Computed values

| Compound | System | Functional | Remark | ¹⁷O quadrupole coupling constant (C_Q) [MHz] | Asymmetry ηQ of the quadrupole coupling tensor |
|---|---|---|---|---|---|
| amorphous InGaZnO4 of low density (5.53 g/cm³) | O atom (bonded to 2 In, 1 Ga and 1 Zn; to 1 In, 1 Ga and 2 Zn without the defect; 3.09 Å from the defect) at an O vacancy holding one H (charge -1; as H on metal; the missing O was bonded to 1 In and 2 Zn; nearest metals Zn at 1.2 Å, In at 1.9 Å, Zn at 2.1 Å, Ga at 3.1 Å and Zn at 3.7 Å) | DFT-r2SCAN | such values missed their lab check; a learned potential made the glass; metals trap two of the electrons, and in HSE06 such forms are almost never as stable as charge +1; includes a lasting rearrangement of the glass | -3.82 | 0.38 |